When NaHF [C2/m, no. 12] is calculated with DFT (PBEsol), the lowest optical phonon frequency at Γ (imaginary shown as negative) is 101.7 1/cm, the direction-averaged optical dielectric constant is 1.803 and the long-wavelength index of refraction (isotropic average) is 1.343.
When CuInS2 (I-42d) is measured, a = 5.528, c = 11.08 Å (chalcopyrite, 298 K) and the density is 4.75 g/cm³ (chalcopyrite). We ran r2SCAN meta-GGA on chalcopyrite CuInS2 [I-42d] and found that its length of lattice vector a is 5.521 angstrom, its lattice constant c is 11.13 angstrom, its density is 4.746 g/cm^3, its ⟨dNN⟩ is 2.356 angstrom and its d_min(Cu–any atom) is 2.311 angstrom.